DFT results

orthorhombic Ru2AgCu3 (Amm2) by BEEF-vdW => volume 14.1 Å³ per atom
monoclinic SrCaCdTeO6 (Cm) by DFT (PBEsol) => volume 13.3 Å³ per atom
trigonal BaSr2As2 (P-3m1) by r2SCAN0 => volume 36.4 Å³ per atom
triclinic Cr8MgGa (P-1) by MACE-MPA-0 (machine-learned potential) => volume 12.7 Å³ per atom
AlNbO4 (Cmmm), +3% uniaxial strain along [100] by MACE-MPA-0+D3(BJ) (machine-learned potential) => volume 10.8 Å³ per atom
tetragonal La3CuN3 (P4/mmm) by BEEF-vdW => volume 18.1 Å³ per atom
Ta3In (P4/mmm) by DFT (PBEsol) => volume 18.4 Å³ per atom
tetragonal Mg4Sb2O (I4/mmm) by hybrid DFT (HSE06) => volume 19.2 Å³ per atom
tetragonal MgSe (P42/mnm), at a pressure of 1.5 GPa by DFT (r2SCAN) => volume 26.4 Å³ per atom
LaAl (Pm-3m) by hybrid DFT (HSE06) => volume 27.4 Å³ per atom
monoclinic Si2GeC (C2/m) by GFN1-xTB (tight binding) => volume 16.5 Å³ per atom
tetragonal ScZrFeCo (P4mm) by PET-OMat-S (machine-learned potential) => volume 15.6 Å³ per atom
monoclinic Y2AgF8 (C2/m) by HSE12 => volume 14.7 Å³ per atom
hexagonal YHBrI (P63mc), at a pressure of 1 GPa by MACE-MPA-0+D3(BJ) (machine-learned potential) => volume 23.2 Å³ per atom
AlGa3Sb3As (Pm) by SevenNet-l3i5 (machine-learned potential) => volume 28.3 Å³ per atom
orthorhombic NbV3Ni8 (Immm) by PET-OMat-S (machine-learned potential) => volume 12.0 Å³ per atom
monoclinic Y2TeSeF2 (C2/m), (010)-plane biaxial strain: -0.5% by MACE-MPA-0 (machine-learned potential) => volume 23.5 Å³ per atom
SnSi5 (I-4m2), +3.6% uniaxial strain along [110] by DFT (r2SCAN) => volume 22.6 Å³ per atom
rhombohedral SrCaNH (R3m) by DFT (r2SCAN) => volume 17.9 Å³ per atom
hexagonal RbCuS (P63/mmc) by SCAN => volume 23.1 Å³ per atom
tetragonal TiTaRu4Al2 (P4/mmm) by LAK => volume 14.7 Å³ per atom
tetragonal BaCa2PSb (P4mm) by DFT (LDA) => volume 35.5 Å³ per atom
PdAu2Zn2 (R-3m), -1.5% biaxial strain in the (0001) plane by hybrid DFT (HSE06) => volume 15.4 Å³ per atom
rhombohedral ordered Ga0.25Al0.75Sb0.25As0.75 (R3m), uniaxial strain ∥ [1-100]: -1.2% by SCAN+rVV10 => volume 23.9 Å³ per atom
tetragonal CaPdAlSi2 (I-4m2) by mBEEF => volume 17.5 Å³ per atom
rhombohedral ordered Sc0.4In0.4Al0.2N (R3m), at a pressure of 2 GPa by vdW-DF => volume 11.9 Å³ per atom
orthorhombic In4NSb3 (Amm2) by PET-MAD-S 1.6 (machine-learned potential) => volume 29.2 Å³ per atom
orthorhombic Ti2Nb2C3N (Cmmm) by DFT (r2SCAN) => volume 10.6 Å³ per atom
CsNa2Bi (Pmmn), at 1.5 GPa by PET-OMAD-S (machine-learned potential) => volume 31.0 Å³ per atom
YP5 (P21/m), +1.6% uniaxial strain along [010] by r2SCAN+D3(BJ)-ATM => volume 20.3 Å³ per atom
cubic Na8Se3O (Pm-3m) by DFT (LDA) => volume 21.5 Å³ per atom
cubic MgScPdNi (F-43m) by HISS => volume 15.9 Å³ per atom